With r2SCAN+rVV10//rev-vdW-DF2, we obtain for the reaction TiBr4(g) + 13/2 [Al(CH3)2Cl]2(g) + 13/2 H2(g) → Al3Ti(s) + 26/3 Al(CH3)3(g) + 4/3 AlBr3(g) + 13 HCl(g) (remark: this method missed its lab check, putting depositions too far uphill) a reaction energy without zero-point or thermal corrections of 24.55 eV, a reaction free energy at 200 °C with each gas at 1 bar of 16.95 eV, a reaction free energy at 300 °C with each gas at 1 bar of 15.46 eV and a reaction free energy at 400 °C with each gas at 1 bar of 14.01 eV.
With DD-PBE0 on HSE06 geometries, we obtain for C on O's site next to C on O's site in alpha-quartz SiO2 (P3221) (charge -1, spin 1/2, about C1 symmetry) a total net spin on carbon atoms of 0.77 electrons, a total net spin on oxygen atoms of 0.10 electrons and a total net spin on silicon atoms of 0.13 electrons.
Calculations on Mg on Zn's site in InGaZnO4 (P2/m) (Ga and Zn ordered in rows, charge 0, atom: O with 2 Ga at 1.87 to 2.16 Å, 1 Mg at 1.97 Å and 1 Zn at 1.98 Å, 2.0 Å from the defect) with PBEsol ΔSCF on r2SCAN geometries (remark: such values missed their lab check) yield an O 1s XPS chemical shift vs. the equivalent site in the defect-free crystal of -0.13 eV and an O 1s binding energy minus its site-averaged value in the defect-free lattice of -0.03 eV.
With rev-vdW-DF2 with HSE06 band edges, we obtain for antimony at the magnesium position in rutile F2Mg (No. 136) (atoms exchanged with reservoirs of the pure elements) (remark: not checked against measurements) a defect formation energy at mid-gap of 6.12 eV and a favored charge state for the Fermi level at the gap center of 1 e.
Calculations on the reaction Rh(Me-amd)(CO)2* → Rh(CO)2* + Me-amd* on Al/Rh-terminated RhAl(110) (Me-amd: N,N'-dimethylacetamidinate) with harmonic transition-state theory on RPBE//rev-vdW-DF2 yield a log10 of the rate constant of the forward reaction in s⁻¹ at 200 °C of 12.8, a log10 of the rate constant of the forward reaction in s⁻¹ at 300 °C of 12.8, a log10 of the rate constant of the forward reaction in s⁻¹ at 400 °C of 12.8, a common logarithm of the rate constant of the back reaction in s⁻¹ per site, at 300 °C and unit coverages of 4.9 and a log10 of the reactive sticking coefficient at 300 °C of 0.0.
With optB88-vdW//r2SCAN+rVV10, we obtain for the reaction [C4H9O3P]H* + MoO2Cl2 → [C4H9O3P]MoO2Cl* + HCl at a full inhibitor layer of butylphosphonic acid (bound by BuPO3H2 + H* → PC4H10O3* + H2; 5.1 per nm²) on dimerized Si(100)-(2×1) surface saturated with one H atom per dimer atom (1.18 nm² surface unit cell) (remark: not checked against measurements; from a constrained structure, not a true saddle; the products lie above the transition state) a TS energy relative to separated reactants of 0.90 eV.
With HSE06, we obtain for rhenium at the gallium position in zincblende AsGa (No. 216) (overall spin moment 1 μB when the defect charge is +1, 0 μB when it is 0) (remark: such energies were too low in their lab check) a vertical emission energy for radiative electron capture at charge state +1 of 1.00 eV, a vertical photoionization energy for electron emission from charge state 0 of 1.15 eV, a vertical luminescence energy for valence-band hole capture, initial defect charge 0 of 0.20 eV and a vertical hole photoionization energy of the defect in charge state +1 of 0.35 eV.
Calculations on silicon at the indium position in zincblende AsIn (No. 216) (1E20 defects/cc, defect charge +1, free-carrier scattering off) with PBEsol (partly with r2SCAN force constants) + T-matrix and Boltzmann transport (remark: the same calculation in r2SCAN missed its lab check on dopants that give free carriers; the defect's scattering is probably a little low; the host's gap nearly or wholly closes in this functional) yield a lattice thermal conductivity (LTC) at T = 200 K of 22.2 W/(m K), a lattice thermal conductivity (LTC) at T = 400 K of 11.0 W/(m K) and a lattice thermal conductivity (LTC) at T = 600 K of 7.02 W/(m K).
Calculations on MoOCl4 adsorbed on the hydroxylated monoclinic HfO2 (-111) surface (2.3 terminal OH/nm² and 2.3 bridging OH/nm²) (adsorbed as the whole molecule, 0.76 per square nanometre) with HSE06-D3//r2SCAN+rVV10 (remark: not checked against measurements; partly dissociated, with a bond stretched by over 18%; a bond of the surface opens) yield an adsorption energy (negative if bound) of -2.84 eV.
With r2SCAN+rVV10, we obtain for the 16-formula-unit anatase TiO2 cell containing 1 Be_Ti and 1 oxygen vacancy (V_O) (stress-free P1 structure, lowest-energy arrangement identified, parent anatase axes, a ≤ b) (remark: not checked against measurements; the cell is polar, so this may be a frozen ferroelectric's response; includes local shifts around the defects) an ionic contribution to the polarization based on formal charges of 6.2 μC cm⁻².
With HSE06, we obtain for the N_O defect in a-In-Ga-Zn-O with a cation ratio of In:Ga:Zn = 1:1:4 (site: O, original bonds: O–Ga 1.85 Å, O–Ga 1.85 Å, O–Zn 1.92 Å) (remark: a learned potential made the glass; not checked against measurements, and a related check on crystals missed; a single hole may be bound too weakly; one site in one model) an effective electron–electron correlation energy U of 0.19 eV.
Calculations on rhenium solute at the Σ3[1-10](112) symmetrical tilt grain boundary in body-centered cubic molybdenum (substitutional at a Mo site 1.4 Å from the GB plane, one solute per 0.73 nm²) with r2SCAN (remark: this method missed its lab check) yield a ΔE_seg (bulk Mo substitutional reference, negative = exothermic segregation) of -0.15 eV.